First-principles data

La6AsP3Se2 [C2], +2.4% biaxial strain in the (100) plane by HISS+SOC => calculated Eg 0.0 eV